DFT results

isolated Cu⁰–Ru⁰ atom pair, lowest-energy electronic solution found, vs. two non-interacting atoms by scalar-relativistic Hartree-Fock (remark: not checked against measurements) -> interaction energy (2.2 Å apart) 0.623 eV
isolated Mg⁰–Tl⁰ atom pair, lowest-energy electronic solution found, vs. two non-interacting atoms by scalar-relativistic ωB97M-V (remark: not checked against measurements; lacks spin-orbit coupling, which matters here) -> interaction energy (0.9 Å apart) 199.3 eV, interaction energy (1 Å apart) 128.4 eV, interaction energy (1.1 Å apart) 83.19 eV, interaction energy (1.2 Å apart) 54.93 eV, interaction energy (1.3 Å apart) 37.03 eV, interaction energy (1.4 Å apart) 25.46 eV
isolated Cl⁰–Ag⁰ atom pair, lowest-energy electronic solution found, vs. two non-interacting atoms by scalar-relativistic PBE0 (remark: not checked against measurements) -> interaction energy (1.2 Å apart) 44.39 eV, interaction energy (1.3 Å apart) 28.08 eV, interaction energy (1.4 Å apart) 17.24 eV, interaction energy (1.5 Å apart) 9.946 eV, interaction energy (1.6 Å apart) 5.059 eV, interaction energy (1.8 Å apart) -0.293 eV
isolated He⁰–Kr⁰ atom pair, lowest-energy electronic solution found, vs. two non-interacting atoms by scalar-relativistic MP2 (remark: the same calculation in r2SCAN missed its lab check on noble gases' repulsion below 80 eV; less sure, as one determinant describes the pair poorly) -> interaction energy (0.9 Å apart) 34.98 eV
isolated Tl⁰–Pb⁰ atom pair, lowest-energy electronic solution found, vs. two non-interacting atoms by scalar-relativistic r2SCAN (remark: not checked against measurements) -> interaction energy (1 Å apart) 429.8 eV, interaction energy (1.1 Å apart) 276.3 eV
isolated Cl⁰–Bi⁰ atom pair, lowest-energy electronic solution found, vs. two non-interacting atoms by scalar-relativistic r2SCAN (remark: not checked against measurements; lacks spin-orbit coupling, which matters here) -> interaction energy (1.6 Å apart) 13.90 eV, interaction energy (1.8 Å apart) 3.726 eV, interaction energy (2 Å apart) -0.816 eV, interaction energy (2.2 Å apart) -2.623 eV
isolated Cr⁰–Ba⁰ atom pair, lowest-energy electronic solution found, vs. two non-interacting atoms by scalar-relativistic Hartree-Fock (remark: not checked against measurements) -> interaction energy (1.3 Å apart) 53.45 eV, interaction energy (1.4 Å apart) 37.19 eV, interaction energy (1.5 Å apart) 26.46 eV, interaction energy (1.6 Å apart) 19.20 eV, interaction energy (1.8 Å apart) 10.40 eV, interaction energy (2 Å apart) 5.909 eV
an isolated pair of neutral Te and Ir atoms, lowest electronic state found, relative to the separate atoms by scalar-relativistic PBE0 (remark: not checked against measurements) -> interaction energy (0.4 Å apart) 8600.1 eV, interaction energy (0.45 Å apart) 5978.8 eV, interaction energy (0.5 Å apart) 4302.5 eV, interaction energy (0.6 Å apart) 2390.8 eV, interaction energy (0.7 Å apart) 1377.1 eV, interaction energy (0.8 Å apart) 816.0 eV
an isolated pair of neutral N and S atoms, lowest electronic state found, relative to the separate atoms by scalar-relativistic ωB97M-V (remark: not checked against measurements) -> interaction energy (0.1 Å apart) 8465.4 eV, interaction energy (0.125 Å apart) 5951.9 eV, interaction energy (0.15 Å apart) 4408.8 eV, interaction energy (0.2 Å apart) 2663.7 eV, interaction energy (0.25 Å apart) 1715.0 eV, interaction energy (0.3 Å apart) 1143.2 eV
an isolated pair of neutral V and Se atoms, lowest electronic state found, relative to the separate atoms by scalar-relativistic CCSD(T) (remark: not checked against measurements) -> interaction energy (0.9 Å apart) 176.2 eV, interaction energy (1 Å apart) 111.4 eV, interaction energy (1.1 Å apart) 70.39 eV, interaction energy (1.3 Å apart) 28.24 eV, interaction energy (1.4 Å apart) 16.88 eV, interaction energy (1.5 Å apart) 9.323 eV
isolated Ar⁰–Nb⁰ atom pair, lowest-energy electronic solution found, vs. two non-interacting atoms by scalar-relativistic MP2 (remark: not checked against measurements) -> interaction energy (1.4 Å apart) 26.60 eV, interaction energy (1.5 Å apart) 18.21 eV, interaction energy (1.6 Å apart) 12.49 eV, interaction energy (1.8 Å apart) 5.578 eV, interaction energy (2 Å apart) 2.277 eV, interaction energy (2.2 Å apart) 0.837 eV
an isolated pair of neutral Li and Cd atoms, lowest electronic state found, relative to the separate atoms by scalar-relativistic ωB97M-V (remark: not checked against measurements) -> interaction energy (0.35 Å apart) 849.3 eV, interaction energy (0.4 Å apart) 598.0 eV, interaction energy (0.45 Å apart) 433.3 eV, interaction energy (0.5 Å apart) 322.8 eV, interaction energy (0.6 Å apart) 191.9 eV, interaction energy (0.7 Å apart) 120.3 eV
isolated Mo⁰–Ru⁰ atom pair, lowest-energy electronic solution found, vs. two non-interacting atoms by scalar-relativistic ωB97M-V (remark: not checked against measurements) -> interaction energy (1.3 Å apart) 35.09 eV, interaction energy (1.4 Å apart) 18.58 eV, interaction energy (1.5 Å apart) 8.645 eV, interaction energy (1.6 Å apart) 2.922 eV, interaction energy (1.8 Å apart) -1.687 eV, interaction energy (2 Å apart) -2.205 eV
isolated N⁰–Ba⁰ atom pair, lowest-energy electronic solution found, vs. two non-interacting atoms by scalar-relativistic CCSD(T) (remark: not checked against measurements) -> interaction energy (0.2 Å apart) 7175.6 eV, interaction energy (0.25 Å apart) 4422.5 eV, interaction energy (0.35 Å apart) 2035.1 eV, interaction energy (0.4 Å apart) 1463.7 eV, interaction energy (0.45 Å apart) 1066.9 eV, interaction energy (0.5 Å apart) 787.3 eV
isolated Cs⁰–La⁰ atom pair, lowest-energy electronic solution found, vs. two non-interacting atoms by scalar-relativistic MP2 (remark: not checked against measurements) -> interaction energy (2.6 Å apart) 1.281 eV, interaction energy (3 Å apart) 0.274 eV, interaction energy (3.25 Å apart) 0.035 eV
isolated Sc⁰–Mo⁰ atom pair, lowest-energy electronic solution found, vs. two non-interacting atoms by scalar-relativistic MP2 (remark: not checked against measurements) -> interaction energy (0.4 Å apart) 2896.0 eV, interaction energy (0.45 Å apart) 2075.1 eV, interaction energy (0.5 Å apart) 1528.2 eV, interaction energy (0.6 Å apart) 875.6 eV, interaction energy (0.7 Å apart) 521.0 eV, interaction energy (0.8 Å apart) 304.7 eV
an isolated pair of neutral Ar and Mo atoms, lowest electronic state found, relative to the separate atoms by scalar-relativistic LDA (remark: not checked against measurements) -> interaction energy (0.25 Å apart) 8130.5 eV, interaction energy (0.3 Å apart) 5363.7 eV, interaction energy (0.35 Å apart) 3738.2 eV, interaction energy (0.4 Å apart) 2608.5 eV, interaction energy (0.45 Å apart) 1859.0 eV, interaction energy (0.5 Å apart) 1367.1 eV
isolated Ar⁰–Mn⁰ atom pair, lowest-energy electronic solution found, vs. two non-interacting atoms by scalar-relativistic PBE0 (remark: not checked against measurements) -> interaction energy (1.1 Å apart) 49.29 eV, interaction energy (1.2 Å apart) 33.77 eV, interaction energy (1.3 Å apart) 23.40 eV, interaction energy (1.4 Å apart) 16.30 eV, interaction energy (1.5 Å apart) 11.46 eV, interaction energy (1.6 Å apart) 7.925 eV
isolated Sr⁰–Xe⁰ atom pair, lowest-energy electronic solution found, vs. two non-interacting atoms by scalar-relativistic LDA (remark: not checked against measurements) -> interaction energy (1.4 Å apart) 68.42 eV, interaction energy (1.5 Å apart) 50.15 eV, interaction energy (1.6 Å apart) 36.18 eV, interaction energy (1.8 Å apart) 18.96 eV, interaction energy (2 Å apart) 9.944 eV, interaction energy (2.2 Å apart) 5.181 eV
isolated Hg⁰–Bi⁰ atom pair, lowest-energy electronic solution found, vs. two non-interacting atoms by scalar-relativistic ωB97M-V (remark: not checked against measurements; lacks spin-orbit coupling, which matters here) -> interaction energy (2 Å apart) 6.178 eV, interaction energy (2.2 Å apart) 2.611 eV, interaction energy (2.4 Å apart) 1.157 eV, interaction energy (2.6 Å apart) 0.444 eV, interaction energy (2.8 Å apart) 0.104 eV, interaction energy (3 Å apart) -0.030 eV
isolated K⁰–Ba⁰ atom pair, lowest-energy electronic solution found, vs. two non-interacting atoms by scalar-relativistic CCSD(T) (remark: not checked against measurements) -> interaction energy (1.5 Å apart) 37.01 eV, interaction energy (1.6 Å apart) 27.33 eV, interaction energy (1.8 Å apart) 15.29 eV, interaction energy (2 Å apart) 8.774 eV, interaction energy (2.2 Å apart) 5.170 eV, interaction energy (2.4 Å apart) 3.230 eV
an isolated pair of neutral Rh and Xe atoms, lowest electronic state found, relative to the separate atoms by scalar-relativistic PBE0 (remark: not checked against measurements) -> interaction energy (0.8 Å apart) 675.1 eV, interaction energy (0.9 Å apart) 429.6 eV, interaction energy (1 Å apart) 276.3 eV, interaction energy (1.1 Å apart) 176.9 eV, interaction energy (1.2 Å apart) 113.8 eV, interaction energy (1.3 Å apart) 73.95 eV
isolated Kr⁰–Ba⁰ atom pair, lowest-energy electronic solution found, vs. two non-interacting atoms by scalar-relativistic MP2 (remark: not checked against measurements) -> interaction energy (2.6 Å apart) 1.481 eV, interaction energy (2.8 Å apart) 0.804 eV, interaction energy (3 Å apart) 0.464 eV, interaction energy (3.25 Å apart) 0.262 eV, interaction energy (3.5 Å apart) 0.162 eV, interaction energy (3.75 Å apart) 0.100 eV
isolated Ni⁰–Nb⁰ atom pair, lowest-energy electronic solution found, vs. two non-interacting atoms by scalar-relativistic LDA (remark: not checked against measurements) -> interaction energy (2 Å apart) -4.400 eV